DFT results

Sr2HfSnO6 [C2/m] by DFT-LDA → reciprocal of the direction-averaged inverse hole effective mass 2.117 m0